According to scalar-relativistic LDA, the Au–Bi pair (neutral atoms, isolated) (classical trajectories on the repulsive branch of the lowest potential curve found, at the stated c.m. energy) (remark: not checked against measurements) has a transport cross section at 100 eV of 6.16 Å², a transport cross section at 300 eV of 4.16 Å², a transport cross section at 1000 eV of 2.46 Å² and a transport cross section at 3000 eV of 1.42 Å².